Computed values

Formula	Case	Functional	Remark	Result
a-InGaZnO (In:Ga:Zn = 2:2:1)	28 Ga atoms, pristine structure from quench run 4	LAK on r²SCAN geometries	such values missed their lab check; a learned potential made the glass	average absolute nuclear quadrupole coupling constant C_Q of ⁷¹Ga across all sites 16.4 MHz; mean absolute ⁷¹Ga quadrupolar coupling constant C_Q over the 21 sites coordinated by 4 O atoms 17.0 MHz; mean absolute ⁷¹Ga quadrupolar coupling constant C_Q over the 7 sites coordinated by 5 O atoms 14.9 MHz
amorphous InGaZnO4 (cooled at 270 K/ps)	24 Ga atoms, defect-free, quenched sample 1	HSE06 on r²SCAN geometries	such values missed their lab check; a learned potential made the glass	average absolute nuclear quadrupole coupling constant C_Q of ⁷¹Ga across all sites 17.2 MHz; mean absolute ⁷¹Ga quadrupolar coupling constant C_Q over the 18 sites coordinated by 4 O atoms 19.0 MHz; mean absolute ⁷¹Ga quadrupolar coupling constant C_Q over the 5 sites coordinated by 5 O atoms 13.1 MHz